Compound	Case	Functional	N↑ − N↓ summed over all Cd atoms [electrons]	N↑ − N↓ summed over all Ga atoms [electrons]	N↑ − N↓ summed over all N atoms [electrons]
GaN	Cd on the Ga site (Cd_Ga), charge state 0, total spin 1/2, point group approx. Cs	HSE	0.04	-0.03	0.99